Calculated properties

Calculations on MnAsSe₄ (#2) with r2SCAN+rVV10 yield an a of 3.582 Å, a b-axis length of 6.271 Å, a c of 6.276 Å, a crystallographic density Dx of 5.549 g/cm³, a mean NN distance of 2.487 Å and a mean As–neighbor distance (6 nearest neighbors) of 2.591 Å. Calculations on CsNaMgSe₂ (#119) with HSE12 yield a calculated energy band gap of 3.4 eV. Calculations on Sc₂Cd (#63) with DFT-PBEsol yield a bulk modulus of 66 GPa. With DFT-HSE06, we obtain for 4H-SiC (P63mc) a calculated min. direct gap of 4.441 eV. As measured, SiC (3C, F-43m) has a smallest direct gap of 5.8 eV (X5v-X1c critical point transition, assigned with band calculation, reflectivity).